Simulation summary

A neutral Pd-on-Mg antisite defect (Pd_Mg) in BiPdMg2 in P4/mmm (32-atom host supercell) was studied in MS1, where its D(E) averaged from about 0.4 eV below to about 0.4 eV above E_F equals 0.341 states/eV per atom.

Within DFT (LDA), AgY2Ge2 in P4/mbm is found to have a D(E) averaged from about 0.4 eV below to about 0.4 eV above E_F of 0.462 states/eV per atom.